First-principles data

compound; case; method; remark; result
vitreous Al3O3N; reaction Al-O + H2O → Al-OH + H-O of one molecule with one Al-O bond, at one 1.74 Å bond picked for a low transition state, with the attacked Al bonded to 3 O and 1 N, and the leaving O to 3 Al at angles of 117° and 126° to the bond, in the product; r²SCAN+rVV10; "a learned potential made the glass; other bonds change too; the attacked bond doesn't fully break"; "leaving-group distance d(Al–O_lg) at the attacked Al 1.91 angstrom; r(Al_attacked–O_molecule) 1.91 angstrom; r(O_mol···H_transferred) 1.74 angstrom; O···H distance (leaving atom to transferred atom) 0.98 angstrom"
vitreous MgAl2O4; reaction Al-O + H2O → Al-OH + H-O of one molecule with one Al-O bond, at one 1.84 Å bond picked for a low transition state, with the attacked Al bonded to 5 O, and the leaving O to 2 Al and 1 Mg at angles of 94° and 141° to the bond, in the product; r²SCAN+rVV10; "a learned potential made the glass; other bonds change too"; "leaving-group distance d(Al–O_lg) at the attacked Al 2.40 angstrom; r(Al_attacked–O_molecule) 1.79 angstrom; r(O_mol···H_transferred) 3.75 angstrom; O···H distance (leaving atom to transferred atom) 0.99 angstrom"
vitreous HfAl2O5; reaction Al-O + H2O → Al-OH + H-O of one molecule with one Al-O bond, at one 1.73 Å bond picked for a low transition state and for a low product, with the attacked Al bonded to 4 O, and the leaving O to 3 Al at angles of 116° and 125° to the bond, in the product; r²SCAN+rVV10; "a learned potential made the glass; other bonds change too; the molecule falls apart with next to no barrier; the attacked bond doesn't fully break"; "leaving-group distance d(Al–O_lg) at the attacked Al 1.82 angstrom; r(Al_attacked–O_molecule) 1.82 angstrom; r(O_mol···H_transferred) 2.57 angstrom; O···H distance (leaving atom to transferred atom) 0.97 angstrom"
vitreous Zr2Al2O7; reaction Al-O + NH3 → Al-NH2 + H-O of one molecule with one Al-O bond, at one 1.85 Å bond picked for a low transition state, with the attacked Al bonded to 5 O, and the leaving O to 1 Al and 3 Zr at angles of 91°, 101° and 110° to the bond, in the product; r²SCAN+rVV10; "a learned potential made the glass; other bonds change too; the attacked bond doesn't fully break"; "leaving-group distance d(Al–O_lg) at the attacked Al 1.94 angstrom; r(Al_attacked–N_molecule) 2.29 angstrom; r(N_mol···H_transferred) 2.29 angstrom; O···H distance (leaving atom to transferred atom) 0.98 angstrom"
vitreous Al2O3; reaction Al-O + H2O → Al-OH + H-O of one molecule with one Al-O bond, for one 1.78 Å Al–O linkage taken as typical, its target Al having 5 bonds to O and its leaving O bridging 3 Al at 129° and 136° to the linkage, with the molecule at the site before reaction; r²SCAN+rVV10; "a learned potential made the glass; other bonds change too"; "leaving-group distance d(Al–O_lg) at the attacked Al 1.82 angstrom; r(Al_attacked–O_molecule) 3.19 angstrom; r(O_mol···H_transferred) 0.97 angstrom; O···H distance (leaving atom to transferred atom) 3.22 angstrom"